DFT results

At the r²SCAN level, VWZr (Imma) shows a shear modulus μ of 49 GPa and an elastic modulus of 135 GPa.

According to HSE06, Ca3Cu2Sn2P4 (P-3m1) has a computed lowest direct bandgap of 0.96 eV and a computed energy gap including spin-orbit interaction of 0.23 eV.

At the r²SCAN+rVV10 level, a (10-4) slab of Ga4Ge4La3 (P2/m) shows a WF of 3.86 eV.

According to r²SCAN, Sc3Ru2ZnC (P4/mmm) has a V/N of 15.8 Å³ per atom.

At the PBEsol level, GeN16Pa15 (Im-3m) shows a compression modulus of 224 GPa.

At the r²SCAN level, LiCuIn2Te4 (I-4) shows a heat of formation of -0.57 eV per atom.

According to r²SCAN, the (101) surface of Ta4Ga2N (Pbam) has a WF of 3.85 eV.

According to r²SCAN+rVV10, the (1-11) surface of SbPO2F6 (P-1) has a surface energy per unit area of 0.14 J/m^2.

According to r²SCAN, a (100) slab of In3SrZn (I4mm) has a surface energy per unit area of 0.70 J/m^2.

According to RPA, on RPBE's structures, the (100) surface of rock-salt TaC (Fm-3m) (sites: 1) has an E_ads(F) from the RPA of -1.38 eV.

According to r²SCAN+rVV10, magnesium indium sulfide (MgIn2S4) (P4_122) has a STH binding energy of 0.07 eV and a self-trapped hole level depth of 0.42 eV.

At the r²SCAN level, a (20-1) slab of Ga15Ge4RhSb8Te4 (Cm) shows a surface energy per unit area of 0.59 J/m^2.

At the r²SCANh level, Mg4Se15TeZn12 (Cm) shows a computed bandgap energy of 2.64 eV.

According to PBE0, Na4AlHfSi2O8(PO4) (Cc) has a V/N of 12.2 Å³ per atom.

At the HSE06 level, BaBr2F2Pb (P4mm) shows a computed lowest direct bandgap of 4.39 eV, a computed energy gap including spin-orbit interaction of 3.79 eV and a mass density of 6.23 g cm⁻³.

At the r²SCAN+rVV10 level, a (140) slab of InTe2 (Pnnm) (remark: perhaps lowered by a distortion) shows a surface energy per unit area of 0.28 J/m^2.

According to r²SCAN, LaCuO3 (R-3c) has a shear modulus μ of 69 GPa and an elastic modulus of 183 GPa.

According to r²SCAN+rVV10, against HSE06's band edges, interstitial H in Bi4SeS5 (C2/m) has a formation energy of interstitial H⁺ with the Fermi level at the valence band maximum of -0.40 eV.

At the r²SCAN level, Ni3S4Tl2 (Fmmm) shows a compression modulus of 33 GPa.

At the r²SCAN+rVV10 level, CF2N2Sr2 (P-3m1) shows a mass density of 3.62 g cm⁻³, an E_compound − E_competing phases of 9 meV/atom and a cohesive energy E_c of 5.69 eV per atom.

According to DD-RSH-CAM with spin-orbit coupling, HgGa4As4S (R3m) has a computed bandgap energy of 1.11 eV.

At the the study of a defect in HSE06 (with r²SCAN's lattice and size correction) level, interstitial Cl in Ag3SbS4 (Pmn21) shows a depth of the defect donor level from the conduction band edge (HSE06 hybrid functional) of 0.88 eV, a HSE06 defect acceptor level above the VBM of 0.95 eV and a HSE06 trap depth of the deepest defect level, relative to the nearest band edge of 0.48 eV.

At the r²SCAN level, a (011) slab of MgO48Pb15Sb8Tm8 (P1) shows a surface energy per unit area of 0.85 J/m^2.

At the the study of doping limits (r²SCAN+rVV10, against HSE06's band edges) level, CaGa2Te4 (I422) shows a VBM-referenced Fermi energy at the hole-doping limit of 0.21 eV and an E_C − E_F at the n-type doping limit of -0.25 eV.